| compound | case | theory | remark | result |
|---|---|---|---|---|
| non-crystalline InGaZnO4 formed by cooling at 270 kelvin per picosecond | O atom (neighbours Ga at 1.88 Å (which has 5 O), Ga at 1.92 Å (5 O), In at 2.29 Å (6 O); 2.6 Å from the defect) at interstitial H (charge -1; as H on metal; nearest metals Ga at 1.6 Å, Zn at 2.5 Å, Zn at 2.8 Å, Ga at 3.1 Å and Ga at 3.2 Å) | HSE06 ΔSCF on r²SCAN geometries | not checked against measurements; a learned potential made the glass; usually not the lowest form at this charge; without the cell's charged background, about 0.2 eV higher per unit of positive charge | O 1s BE shift vs. mean O BE of the defect-free film 0.02 eV |
| the gas-phase reaction ZrCl3(NCO) → ZrCl3 + NCO | - | CCSD(T)//PBE0-D3(BJ) | not checked against measurements | bond strength as the dissociation enthalpy at T = 298 K 484.6 kJ mol⁻¹ |
| aluminum atom replacing tungsten in a free-standing 2H-WSe2 monolayer | - | r²SCAN+rVV10 | such values missed their lab check | donor level (+/0) above Ev -0.12 eV; donor level (+/0) below Ec 1.82 eV; (+1/0) charge transition level relative to the vacuum level -5.46 eV; acceptor level (0/-) above Ev 0.95 eV; acceptor level (0/-) below Ec 0.75 eV; (0/-1) charge transition level relative to the vacuum level -4.39 eV |
| the gas-phase reaction AlMe2(hmds) → AlMe2 + hmds | hmds: bis(trimethylsilyl)amido | a collision-limit estimate on PBE0-D3(BJ) | not checked against measurements | upper bound on log10(k∞/s⁻¹) at 200 °C -29.5; upper bound on log10(k∞/s⁻¹) at 300 °C -20.8; upper bound on log10(k∞/s⁻¹) at 400 °C -14.7 |